{"compound": "cubic Co4ScTa", "space_group": "F-43m, cubic", "method": "DFT-r2SCAN", "lightness (L*)": 82, "a* value": 0.00, "CIE 1976 b* coordinate": 2, "chroma C*": 2}
{"compound": "Sr3Au8", "space_group": "Immm", "method": "DFT-r2SCAN", "lightness (L*)": 75, "a* value": 3, "CIE 1976 b* coordinate": 10, "chroma C*": 10}